{"formula": "hexagonal Hf₂ZrN (hafnium zirconium nitride)", "sg": "P6₃/mmc", "case": "(202̄1) surface plane", "xc": "r²SCAN", "γ_surf [J/m^2]": 1.92}
{"formula": "orthorhombic Fe₂NiB (iron nickel boride)", "sg": "Pnma", "case": "(101) surface plane", "xc": "r²SCAN", "γ_surf [J/m^2]": 2.43}
{"formula": "orthorhombic Ag₂S₃ (silver sulfide)", "sg": "Fdd2", "case": "(010) surface plane", "xc": "r²SCAN+rVV10", "γ_surf [J/m^2]": 0.33}
{"formula": "tetragonal TbAu₂Si₂ (terbium gold silicide)", "sg": "I4/mmm", "case": "(101) surface plane", "xc": "r²SCAN", "γ_surf [J/m^2]": 1.14}
{"formula": "cubic Ca₄Al₆O₁₂Te (100) surface", "sg": "I4̄3m", "xc": "r²SCAN", "γ_surf [J/m^2]": 1.66}
{"formula": "Rb2OsO2F4", "sg": "C2/m", "case": "(111) surface", "xc": "r²SCAN+rVV10", "γ_surf [J/m^2]": 0.31}
{"formula": "monoclinic CdSnAsP (111̄) surface", "sg": "Cc", "xc": "r²SCAN", "γ_surf [J/m^2]": 0.68}
{"formula": "hexagonal LaAuCd intermetallic", "sg": "P6̄2m", "case": "(112̄1) surface plane", "xc": "GGA-PBEsol", "γ_surf [J/m^2]": 0.96}